At the PBEsol at r2SCAN's lattice level, an aluminum substitutional on silicon adjacent to a sulfur substitutional on oxygen in quartz (silica) (P3221, No. 154) (C1 geometry, q = 0) shows an average Al–O bond length over 3 bonds to the defect Al of 1.715 Å.